Computed values

[HSE06 hybrid DFT] CoRuBr6 [C2]: band gap by HSE06 = 1.34 eV
[HSE06 hybrid DFT] hexagonal VO (vanadium monoxide) [#194]: band gap by HSE06 = 3.35 eV
[HSE06 hybrid DFT] Sr2CrOsO6 [R-3]: band gap by HSE06 = 2.25 eV
[HSE06 hybrid DFT] FeV2Se4 [Cm]: band gap by HSE06 = 0.53 eV